GeSb2Te4 [I-4m2] by rev-vdW-DF2 → volume per atom 31.8 A^3/atom
MoSSe, nanosheet by HSEsol → calculated bandgap energy 2.26 eV